{"formula": "chalcopyrite zinc tin arsenide", "sg": "I-42d", "case": "substitutional tantalum on the zinc site, 10% Ta", "xc": "HSE12s", "net spin magnetisation per cell [μB]": 1, "max. atomic spin moment m_s [μB]": 0.587}
{"formula": "rhombohedral MgNi₂IrO₆", "sg": "R3", "case": "substitutional tin on the nickel site (site 1 of 2), 1 in 8", "xc": "r2SCAN", "remark": "doubtful", "net spin magnetisation per cell [μB]": 4, "max. atomic spin moment m_s [μB]": 1.409}
{"formula": "2H-BaNiO3", "sg": "P63/mmc", "case": "Ge substituting for O, 1 in 18", "xc": "PBEsol", "remark": "doubtful: the moment doesn't fit the electron count, so bands are partly filled on this k-mesh", "net spin magnetisation per cell [μB]": 1.404, "max. atomic spin moment m_s [μB]": 0.392}
{"formula": "rhombohedral MnNiF₆", "sg": "R-3", "case": "substitutional tin on the manganese site, 1 in 4", "xc": "PBEsol", "net spin magnetisation per cell [μB]": 17, "max. atomic spin moment m_s [μB]": 2.597}
{"formula": "orthorhombic SrCuMnSe₃", "sg": "Cmcm", "case": "neutral vacancy on the manganese sublattice, 36-atom cell", "xc": "HSE06", "net spin magnetisation per cell [μB]": 17.04, "max. atomic spin moment m_s [μB]": 4.375}
{"formula": "monoclinic Ba₂LaSbO₆", "sg": "C2/m", "case": "substitutional nitrogen on the oxygen site (4-fold site), 1 in 24", "xc": "PBEsol", "net spin magnetisation per cell [μB]": 1, "max. atomic spin moment m_s [μB]": 0.632}
{"formula": "Sc2S2BrI", "case": "neutral Sc vacancy (next to 2 I and 4 S) in a sheet, 36-atom cell", "xc": "PBEsol", "net spin magnetisation per cell [μB]": 0.982, "max. atomic spin moment m_s [μB]": 0.143}
{"formula": "GeAl2O4", "sg": "Ama2", "case": "neutral Al-on-Ge antisite, 42-atom cell", "xc": "Hartree-Fock", "net spin magnetisation per cell [μB]": 1, "max. atomic spin moment m_s [μB]": 0.125}
{"formula": "orthorhombic CuGaSiO₄", "sg": "I2₁2₁2₁", "case": "substitutional antimony on the silicon site, 1 in 4", "xc": "PBEsol", "net spin magnetisation per cell [μB]": 1, "max. atomic spin moment m_s [μB]": 0.328}
{"formula": "trigonal AlSnO₃", "sg": "P-31m", "case": "substitutional zinc on the aluminum site, 1 in 6", "xc": "WC", "net spin magnetisation per cell [μB]": 0.999, "max. atomic spin moment m_s [μB]": 0.138}
{"formula": "trigonal HfZr₃S₇Se", "sg": "P3m1", "case": "substitutional lanthanum on the zirconium site (site 1 of 3), 1 in 9", "xc": "TASK", "remark": "doubtful", "net spin magnetisation per cell [μB]": 0.496, "max. atomic spin moment m_s [μB]": 0.096}
{"formula": "cubic strontium yttrium oxide (SrY₂O₄)", "sg": "Fd-3m", "case": "substitutional calcium on the yttrium site, 1 in 8", "xc": "r2SCAN+D3(BJ)", "net spin magnetisation per cell [μB]": 0.989, "max. atomic spin moment m_s [μB]": 0.120}
{"formula": "Ba2MgH6", "sg": "Fm-3m", "case": "Ag substituting for Mg, 1 in 8", "xc": "r2SCAN+D3(BJ)-ATM", "net spin magnetisation per cell [μB]": 1, "max. atomic spin moment m_s [μB]": 0.263}
{"formula": "KRhO2", "sg": "R-3m", "case": "Pt substituting for Rh, 1 in 7", "xc": "PBEsol", "net spin magnetisation per cell [μB]": 0.999, "max. atomic spin moment m_s [μB]": 0.441}
{"formula": "hexagonal Nb₂MoVS₈", "sg": "P-6m2", "case": "substitutional antimony on the sulfur site (site 1 of 4), 3.12% Sb", "xc": "HSE12s", "net spin magnetisation per cell [μB]": 8.35, "max. atomic spin moment m_s [μB]": 1.218}
{"formula": "K2AuMnBr6", "sg": "P-1", "case": "Pb substituting for K, 1 in 6", "xc": "PBEsol", "net spin magnetisation per cell [μB]": 13, "max. atomic spin moment m_s [μB]": 4.022}
{"formula": "monoclinic NaBiHf₂O₆", "sg": "C2/m", "case": "substitutional lutetium on the hafnium site, 1 in 6", "xc": "r2SCAN+D3(BJ)", "net spin magnetisation per cell [μB]": 1, "max. atomic spin moment m_s [μB]": 0.272}
{"formula": "hexagonal boron nitride", "case": "substitutional cobalt on the boron site, 1 in 24", "xc": "rVV10", "net spin magnetisation per cell [μB]": 2, "max. atomic spin moment m_s [μB]": 1.406}
{"formula": "macedonite (lead titanate)", "case": "substitutional silver on the titanium site, 1 in 8", "xc": "RS-DDH", "remark": "doubtful", "net spin magnetisation per cell [μB]": 0.500, "max. atomic spin moment m_s [μB]": 0.317}
{"formula": "palmierite-type barium orthovanadate", "case": "substitutional phosphorus on the oxygen site (5-fold site), 3.12% P", "xc": "vdW-DF-C09", "net spin magnetisation per cell [μB]": 1, "max. atomic spin moment m_s [μB]": 0.630}
{"formula": "tetragonal LiCaN", "sg": "P4₂/mmc", "case": "neutral hydrogen in an interstitial position, 24-atom cell", "xc": "r2SCAN-L", "remark": "doubtful", "net spin magnetisation per cell [μB]": 0.111, "max. atomic spin moment m_s [μB]": 0.003}
{"formula": "tetragonal Ga₂S₂Te", "sg": "I4₁md", "case": "substitutional copper on the gallium site, 1 in 16", "xc": "PBEsol", "remark": "doubtful: the moment doesn't fit the electron count, so bands are partly filled on this k-mesh", "net spin magnetisation per cell [μB]": 1.006, "max. atomic spin moment m_s [μB]": 0.213}
{"formula": "rock-salt tantalum carbide", "case": "substitutional iron on the tantalum site, 1 in 16", "xc": "HSEsol", "remark": "doubtful", "net spin magnetisation per cell [μB]": 4.134}
{"formula": "cubic Rb₂CaZnF₆", "sg": "Fm-3m", "case": "neutral vacancy on the fluorine sublattice, 40-atom cell", "xc": "r2SCAN+rVV10", "net spin magnetisation per cell [μB]": 1, "max. atomic spin moment m_s [μB]": 0.109}